Calculated properties

We ran r²SCAN on Ni2RhPtGe2 [P4mm] and found that its V_zz at the Pt nucleus is -15.5 ×10²¹ V/m² and its EFG asymmetry parameter η at the Pt site is 0.00.

We ran HSE06 on a V_Hf center in hafnium rhodium iridium arsenide Hf2RhIrAs2 [No. 6] (position 1a, x/a = 0, y/b = 0, z/c = 0) and found that its (0/+) defect level above the top of the valence band is 0.22 eV, its (0/+) defect level below the bottom of the conduction band is 0.35 eV, its (−/0) defect level above the top of the valence band is 0.35 eV and its (−/0) defect level below the bottom of the conduction band is 0.22 eV.

We ran r2SCAN with HSE06 band edges on V on Mg's site in MgSO4 [Pnma] and found that its (2+/3+) defect level above the top of the valence band is 0.15 eV, its (2+/3+) defect level below the bottom of the conduction band is 7.69 eV, its (+/2+) defect level above the top of the valence band is 1.40 eV, its (+/2+) defect level below the bottom of the conduction band is 6.44 eV, its (0/+) defect level above the top of the valence band is 3.46 eV and its (0/+) defect level below the bottom of the conduction band is 4.38 eV.

We ran r2SCAN+rVV10 with HSE06 band edges on the cubic PbSe(110)/orthorhombic GdAlO3(001) interface (remark: 4f levels left out; this method missed its lab check) and found that its band offset CBM(PbSe) − CBM(GdAlO3) is -3.77 eV.

We ran r2SCAN with HSE06 band edges on interstitial Ge in BaGeO3 [P212121] (in the growth that favours it most) and found that its defect formation energy at mid-gap is 1.31 eV.

When pyrite FeS2 [No. 205] (geometry optimized with r2SCAN) is calculated with r2SCAN with independent particles and G0W0's gap (remark: at long wavelengths), the refractive index is 3.86 and the birefringence Δn is 0.000. Experimentally, FeS2 (Pa-3) has a refractive index of 2.6 (at 550 nm).

We ran r²SCAN on the gold vanadium sulfide AuVS2 [No. 194] and found that its V_zz at the Au nucleus is -39.1 ×10²¹ V/m², its EFG asymmetry parameter η at the Au site is 0.01, its abs(C_Q) for Au is 518 MHz and its highest NQR transition frequency for Au is 259 MHz.

When hexagonal CuS(0001) deposited on scheelite CaWO4(112) is calculated with r2SCAN+rVV10 with HSE06 band edges (remark: this method failed a lab check: a barrier's change between two metals on one substrate), the n-type Schottky barrier height is 1.90 eV and the p-type Schottky barrier height is 3.68 eV.

When C13H8Br3NO [No. 2] is calculated with r2SCAN+rVV10 shifted to the HSE06 gap, the Abbe number (ν_d) is 6.1.

We ran r²SCAN on B2GeMg2Rh5 [No. 127] and found that its CIELAB red-green coordinate a* is -1.

We ran r2SCAN+rVV10 with HSE06 band edges on a Mn_Au center in potassium gold phosphide K2AuP [No. 63] (at the chemical potential limit most favorable to the defect) and found that its energy of formation for net charge +1 with the electron chemical potential at the VBM is 0.03 eV and its energy of formation for net charge 0 with the electron chemical potential at the VBM is 0.76 eV.

We ran HSE06 on the nickel chromium sulfide NiCr11S16 [No. 12] and found that its calculated electronic band gap is 0.19 eV.